Calculations on a (010)-oriented surface of scandium disilicate (Sc₂Si₂O₇) (P2₁/c, #14) with G₀W₀@r2SCAN, with the vacuum from r2SCAN yield an E_vac − E_VBM at the G0W0 level of 9.59 eV and a G0W0 electron affinity of 1.53 eV.